V5Ru2 in C2/m, (100) surface, 9.3 Å film; HSE06; E<sub>vac</sub> − E<sub>F</sub> 3.97 eV
Sc5BiSe4 in Immm, (001) surface, 9.7 Å film; r2SCAN+SOC; E<sub>vac</sub> − E<sub>F</sub> 3.13 eV
nickel silver fluoride (NiAgF<sub>2</sub>) in R-3m, rhombohedral, (11-20) facet, 4.4 Å thick layer; AM05; E<sub>vac</sub> − E<sub>F</sub> 3.95 eV
yttrium aluminum silicide (Y<sub>2</sub>Al<sub>3</sub>Si<sub>2</sub>) in C2/m, monoclinic, (100) facet, 9.9 Å thick layer; HISS; E<sub>vac</sub> − E<sub>F</sub> 3.69 eV
ordered Si<sub>0.5</sub>Sn<sub>0.5</sub> in I2<sub>1</sub>3, cubic, (001) facet, 14.3-Å-thick slab passivated with hydrogen; HSEsol; E<sub>vac</sub> − E<sub>F</sub> 4.38 eV
Co2AlGe2, (0001) film, about 9 Å thick (on the ordered crystal's own axes), with Ga for the outermost Ge; SCAN+rVV10; E<sub>vac</sub> − E<sub>F</sub> 4.98 eV
intermetallic SrAuAg<sub>2</sub> in R3m, rhombohedral, (11-20) facet, 9.3 Å thick layer; HSE12s; E<sub>vac</sub> − E<sub>F</sub> 3.55 eV
Mg5Bi in R32, (10-10) surface, 9.6 Å film; TM; E<sub>vac</sub> − E<sub>F</sub> 3.54 eV
intermetallic Pd<sub>5</sub>Au in C2/m, monoclinic, (100) facet, 11.3 Å thick layer; r2SCAN; E<sub>vac</sub> − E<sub>F</sub> 5.29 eV
intermetallic Ti<sub>2</sub>Sn, (10-10) surface slab, approx. thickness 8 Å, Ga instead of the outermost Sn; r2SCAN (remark: doubtful); E<sub>vac</sub> − E<sub>F</sub> 3.96 eV
intermetallic La<sub>3</sub>In<sub>2</sub>Ga in P-3m1, trigonal, (10-10) facet, 4.7 Å thick layer; r2SCAN; E<sub>vac</sub> − E<sub>F</sub> 2.99 eV
intermetallic Ti<sub>4</sub>MoBi in C2/m, monoclinic, (010) facet, 6.8 Å thick layer; HSE06; E<sub>vac</sub> − E<sub>F</sub> 3.35 eV
intermetallic Co<sub>8</sub>Al in I4/mmm, tetragonal, (110) facet, 10.5 Å thick layer; r2SCAN+rVV10; E<sub>vac</sub> − E<sub>F</sub> 4.44 eV
Hf2IrSi2, (100) film, about 8 Å thick (on the ordered crystal's own axes), with Ni for the outermost Ir; PBEsol; E<sub>vac</sub> − E<sub>F</sub> 4.13 eV
hafnium manganese phosphide (HfMn<sub>4</sub>P<sub>2</sub>) in P4<sub>2</sub>/mnm, tetragonal, (001) facet, 9.0 Å thick layer; HSE06; E<sub>vac</sub> − E<sub>F</sub> 4.05 eV
intermetallic Fe<sub>3</sub>PtNi<sub>2</sub> in P4/mmm, tetragonal, (110) facet, 3.6 Å thick layer; HSEsol; E<sub>vac</sub> − E<sub>F</sub> 4.56 eV